Q: What does r2SCAN+D3(BJ) give for monoclinic MgSn5O6 in Pm (at 2.5 GPa)?
A: The volume per atom is 16.9 A^3/atom.